Computed values

PBEsol predicts that hexagonal W$_{3}$Mo$_{2}$N$_{5}$ [P$\bar{6}$m2] (uniaxial [11$\bar{2}$0] strain of -0.8%) has a density of states within about 0.2 eV of the Fermi level of 0.544 states/eV per atom, an energy relative to the unstrained cell of 1.079 meV/atom and a uniaxial stress, positive in tension of -4.586 GPa. PBEsol predicts that cubic Na$_{2}$TaBiO$_{6}$ [Fm$\bar{3}$m] (at a pressure of 12 GPa) has a lowest optical phonon at the zone centre (negative if imaginary) of -201.9 cm⁻¹. Measurements on BaTiO3 (P4mm) find a band gap of 3.3 eV (n-type). GW (G0W0@PBE) predicts that orthorhombic barium metatitanate has a computed band gap of 3.72 eV. LDA gives trigonal Cu$_{2}$PbGeO$_{4}$ [P$\bar{3}$m1] (at a pressure of 4 GPa) a volume of 13.4 Å³/atom. r2SCAN gives trigonal PbGe$_{15}$ [P3m1] a density of 5.639 g/cm³, a mean distance to the nearest neighbour of 2.480 Å, a lattice constant a of 4.049 Å, a lattice constant c of 26.90 Å and a mean distance from the Pb site to its 4 nearest neighbours of 2.649 Å. PBEsol gives cubic perovskite yttrium monoaluminate a hole mass (harmonic mean over directions) of 0.730 m_e, a shear modulus (Hill average) of 150.3 GPa, a Young's modulus (Hill average) of 366.0 GPa, an elastic constant C11 of 408.0 GPa and an elastic constant C12 of 120.2 GPa. PBEsol predicts that trigonal Mn$_{2}$ZnTe$_{3}$ [P$\bar{3}$m1] (uniaxial [0001] strain of -1.5%) has a volume of 21.8 Å³/atom. PBEsol gives rhombohedral MnZnTe$_{2}$ [R$\bar{3}$m] (uniaxial [0001] strain of +0.8%) a magnetic moment of 0.94 μB/atom. rigid-ion Morse (force field) gives CoMg3O4 [Pm] a shear modulus (Hill average) of 29.91 GPa, a Young's modulus (Hill average) of 82.69 GPa, a highest zone-centre vibration of the computed cell of 619.4 cm⁻¹, a Poisson's ratio (Hill average) of 0.382, a longitudinal speed of sound in a polycrystal of 6.814 km/s and a transverse speed of sound in a polycrystal of 2.977 km/s. r2SCAN gives hexagonal manganese monotelluride [P6$_{3}$/mmc] (at a pressure of 6 GPa) (remark: doubtful) a density of states within about 0.2 eV of the Fermi level of 0.239 states/eV per atom. Experimentally, unstrained SrCl2 (Fm-3m) has a refractive index of 1.65 (at 589 nm). Experimentally, unstrained SrCl2 (fluorite, Fm-3m) has an electronic permittivity of 2.72 (low temperature). PBE gives tetragonal strontium dichloride [P4$_{2}$/mnm] (fixed CaCl$_{2}$ cell) a lowest optical phonon at the zone centre (negative if imaginary) of -67.99 cm⁻¹, a mean electronic relative permittivity of 2.770, a long-wavelength refractive index (mean over directions) of 1.664 and a birefringence (extraordinary less ordinary index) of 0.027. PBEsol predicts that zeta-diniobium pentoxide ([010] axis strained by +1.6%, remaining dimensions unchanged) (remark: doubtful) has a hole mass (harmonic mean over directions) of 2.713 m_e.